formula & functional & remark & density of the dielectric [g/cc] & insulator's high-frequency relative permittivity ε∞ \\
\hline
4H-SiC covered by a-MgTiO₃ & DFT-r2SCAN & a learned potential made the glass & 3.36 & 3.92 \\
amorphous Al0.5Hf0.5O1.07N0.46 on GaN & DFT-r2SCAN & a learned potential made the glass & 6.77 & 4.16 \\
4H-SiC covered by a-Al₀.₉Si₀.₁O₀.₉₄N₀.₄ & DFT-r2SCAN & a learned potential made the glass & 2.85 & 3.05 \\
gallium nitride covered by a-AlO₀.₃₃N₀.₇₈ & DFT-r2SCAN & a learned potential made the glass & 2.86 & 3.76 \\
amorphous Ba0.6Si0.4O1.4 on 4H-SiC & DFT-r2SCAN & a learned potential made the glass & 4.40 & 2.86 \\
4H-SiC covered by a-BaZrO₃ & DFT-r2SCAN & a learned potential made the glass & 4.90 & 3.51 \\
amorphous Si0.6Zr0.4O1.22N0.52 on 4H-SiC & DFT-r2SCAN & a learned potential made the glass & 3.61 & 3.62 \\
gallium nitride covered by a-AlBN₂ & DFT-r2SCAN & a learned potential made the glass & 2.50 & 3.81 \\
gallium nitride covered by a-Y₂O₃ & DFT-r2SCAN & a learned potential made the glass & 5.00 & 3.81 \\
4H-SiC covered by a-La₂Si₂O₇ & DFT-r2SCAN & a learned potential made the glass & 4.48 & 3.16 \\
4H-SiC covered by a-Y₀.₆Ge₀.₄O₁.₇ & DFT-r2SCAN & a learned potential made the glass & 4.71 & 3.37 \\
4H-SiC covered by a-TiO₂ & DFT-r2SCAN & a learned potential made the glass & 3.38 & 4.89 \\
amorphous Al0.5Si0.5O1.27N0.32 on 4H-SiC & DFT-r2SCAN & a learned potential made the glass & 2.52 & 2.60 \\
4H-SiC covered by a-Ba₀.₆Si₀.₄O₁.₀₂N₀.₂₅ & DFT-r2SCAN & a learned potential made the glass & 4.46 & 3.21 \\
4H-SiC covered by a-Al₀.₈Hf₀.₂O₁.₆ & DFT-r2SCAN & a learned potential made the glass & 4.43 & 2.96 \\
gallium nitride covered by a-Al₂Ca₂O₅ & DFT-r2SCAN & a learned potential made the glass & 2.77 & 2.78 \\
4H-SiC covered by a-YO₀.₉₁N₀.₃₉ & DFT-r2SCAN & a learned potential made the glass & 4.78 & 4.55 \\
4H-SiC covered by a-Al₀.₅P₀.₅O₁.₂₂N₀.₅₂ & DFT-r2SCAN & a learned potential made the glass & 2.44 & 2.58 \\
4H-SiC covered by a-Y₀.₆Al₀.₄O₁.₅ & DFT-r2SCAN & a learned potential made the glass & 4.29 & 3.35 \\